C20H12N2O2 (space group P-1) | r²SCAN+rVV10 | distance to the next valence band 0.56 eV